| formula | symmetry | system | method | result | experiment |
|---|---|---|---|---|---|
| NbO2I | Ama2 | - | r2SCAN, of the electrons alone | optical birefringence 0.219; n 2.510 | - |
| orthorhombic ScCdRbSe3 | Cmcm | - | r2SCAN+rVV10 | net spin moment 0.00 μB per atom | - |
| orthorhombic BiInAgBa | Cmcm | - | r²SCAN | volumetric mass density 7.51 g/cm3; E_compound − E_competing phases 97 meV atom⁻¹; atomization energy per atom 2.92 eV/atom; total density of states (TDOS) at E_F 0.55 per eV per atom | - |
| ReP3 | Pnma | - | r²SCAN | average volume per atom 15.5 A^3/atom | - |
| rhombohedral Au2Ba4Li | R-3m | - | r²SCAN | enthalpy of formation -0.42 eV/atom | - |
| rhombohedral In4Hg2SeS7 | R3m | - | HSE | calculated band gap 1.20 eV | - |
| rhombohedral Mo6ScS8 | R-3 | - | r2SCAN+rVV10 | signed spin polarisation of the current (majority +, minority −) 0.0 %; root mean square Fermi velocity 2.40 10⁵ m/s; minimum plasma frequency over all directions 1.10 eV; resistivity–MFP product 45.3 10⁻¹⁶ Ω m²; ρλ along the best axis 21.6 10⁻¹⁶ Ω m²; ρ × λ (worst-case axis) 100.4 10⁻¹⁶ Ω m² | - |
| Cs2SnBi2 | Ibam | - | G0W0@r2SCAN (with r2SCAN's spin-orbit coupling added) | calculated G0W0+SOC direct band gap 0.83 eV; calculated offset of the smallest direct gap above the band gap in G0W0 with SOC 0.00 eV | - |
| tetragonal CsClF2 | P4/mmm | - | r2SCAN+rVV10 | volumetric mass density 3.49 g/cm3; E_compound − E_competing phases 66 meV atom⁻¹; atomization energy per atom 2.83 eV/atom | - |
| LiY3SiSe6S | P21 | - | r²SCAN | high-frequency dielectric constant 7.40 | - |
| orthorhombic TiNiTe5 | Cmcm | no spin | r2SCAN+rVV10 | calculated band gap 0.00 eV | - |
| monoclinic Y2O6C4 | C2/m | - | r²SCAN | high-frequency dielectric constant 3.42 | - |
| cubic SnPbRb2Br6 | Fm-3m | - | r2SCAN+rVV10 | average volume per atom 39.3 A^3/atom | - |
| orthorhombic strontium magnesium fluoride (SrMgF4) | Cmc21 | - | GGA-PBEsol | enthalpy of formation -3.72 eV/atom | - |
| rhombohedral MoZrLi2O6 | R3 | - | HSE | calculated band gap 4.20 eV | - |
| CsCl-type CdCa | - | wavelength: 250, thickness: 10 | PBE, from the optical spectrum | Drude plasma energy ħω_p 6.03 eV | - |
| cubic MoSnO4 | P213 | - | r2SCAN with independent particles and HSE06's gap, at long wavelengths | IPA birefringence Δn(0) in the static limit 0.000; long-wavelength refractive index (IPA) 2.16 | - |
| rhombohedral NaAgN2O6 | R-3 | - | r2SCAN+rVV10 | net spin moment 0.00 μB per atom | - |
| Mg9Se8I2 | P-3m1 | - | r2SCAN+rVV10 | calculated smallest direct bandgap minus fundamental bandgap of an isolated layer 0.05 eV; single-layer E_vac − E_VBM (E_vac − E_F for a metal) 6.10 eV; work function difference ΔΦ between the two faces of a free-standing layer 0.00 eV; calculated band gap shift of the free-standing single layer relative to the bulk 0.04 eV; areal magnetization of an isolated monolayer 0 μB per nm² | - |
| orthorhombic GaNH3F3 | Aem2 | - | r2SCAN+rVV10 | net spin moment 0.00 μB per atom | - |
| ecandrewsite (zinc metatitanate) | - | - | r²SCAN | enthalpy of formation -2.65 eV/atom | formation enthalpy = -309.1 kcal/mol (298 K) |
| monoclinic V2SrTl4O8 | P21 | - | r2SCAN+rVV10 | net spin moment 0.00 μB per atom | - |
| tetragonal Pt4Pd4Mo | I4/mmm | - | r²SCAN | volumetric mass density 16.02 g/cm3; E_compound − E_competing phases 9 meV atom⁻¹; atomization energy per atom 5.13 eV/atom; total density of states (TDOS) at E_F 0.76 per eV per atom | - |
| trigonal Cd2BaAs2 | P-3m1 | - | r2SCAN+rVV10 | enthalpy of formation -0.79 eV/atom | - |
| cubic silver hexafluorosilicate (Ag2SiF6) | Fm-3m | - | vdW-DF-cx | average volume per atom 12.6 A^3/atom | - |
| tetragonal Th2La | P4/nmm | - | r²SCAN | average volume per atom 33.5 A^3/atom | - |
| hexagonal TaLiO2 | P63/mmc | temperature: 300 | Boltzmann equation in r2SCAN | r2SCAN direction-averaged lattice thermal conductivity κ_L at room temperature 13.0 W/mK | - |
| orthorhombic Ga2NiCa | Cmcm | - | r²SCAN | energy width of the hyperbolic regime 0.00 eV; C* 6; L* colour parameter 84; redness (a*) -1; color coordinate b* 6; lowest principal plasma energy 3.45 eV | - |
| Rb3Na8Ca2H7 | I4/mmm | - | r²SCAN | net spin moment 0.00 μB per atom | - |
| hexagonal AuYSi | P-6m2 | - | r²SCAN | electron-phonon resistivity at 300 K 31.9 micro-ohm cm | - |
| Ca2SbI | R-3m | - | HSE | calculated minimum vertical gap between the valence and conduction bands 2.17 eV | - |
| rhombohedral MgThH6 | R-3m | start: r²SCAN | GW (G0W0@r2SCAN) | calculated band gap 3.74 eV | - |